First-principles data

compound & space group & method & remark & orientationally averaged effective hole mass (harmonic average) [m₀] \\
\hline
NaZn$_{2}$AlS$_{4}$ & #121 & vdW-DF3-opt2 & doubtful & 0.523 \\